{"compound": "CF4/AlN(10-10) adsorption system with a bare substrate", "system": "intact molecule, surface coverage 1.08 nm^-2", "method": "r2SCAN+rVV10", "shortest F_ads–Al_surf bond distance [Å]": 2.20, "largest change in C–F bond distance upon adsorption [Å]": 0.053}